First-principles data

## V_O near the a-HfO2/a-In2O3 interface, 6.5 Å into the amorphous In2O3 from interface 1, at a site bonded to 4 In
HISS results
remark: one site in one model; one charge is only metastable; the glass itself may hold the carrier; a charge may be bound only by the small cell; a lower structure may be missing; the same calculation in HSE06 missed its lab check
Et − Ev (+2/+1), a-In2O3: 3.31 eV